Compound, System, Functional, Remark, Result
hydroxylated m-HfO2(-111) with terminal and bridging OH coverages of 2.3 and 2.3 nm⁻², "surface Hf atom (bonded to 6 O, and to O of the adsorbate; 1.5 Å below the adsorbate-free surface's top heavy atom; one of 2 alike) beside intact adsorbed Hf(OtBu)4, adsorbate coverage of 0.57 per nm²", PBEsol ΔSCF on r²SCAN+rVV10 geometries, "its lab check passed, but had no case like this; its calibration, in a metal, may not carry over; less sure for a transition metal in a compound", binding energy Eb of the hafnium 4f7/2 level with respect to the vacuum level of the surface without adsorbates (calibrated to one measured line) 20.95 eV
TiN(111) with a full NH adlayer extending the nitrogen sublattice, "Hf atom (bonded to 4 Br, and to 3 N of the surface) of intact adsorbed HfBr4, adsorbate coverage of 1.08 per nm²", PBEsol ΔSCF on r²SCAN+rVV10 geometries, "its lab check passed, but had no case like this; an idealized termination; its calibration, in a metal, may not carry over; less sure for a transition metal in a compound", "Hf 4f7/2 binding energy (referenced to the Fermi level, calibrated to one measured line) 16.27 eV"